PBE gives the (100) TiSi surface (Cmmm, No. 65) (slab thickness = 7.3 Å) a surface formation energy of 1.57 J/m^2.
vdW-DF-cx gives the (11-20) In2GaAl2As5 surface (R3m, No. 160) (slab thickness = 8.3 Å) (remark: doubtful: it includes the strain energy of another functional's geometry) a surface formation energy of 0.72 J/m^2.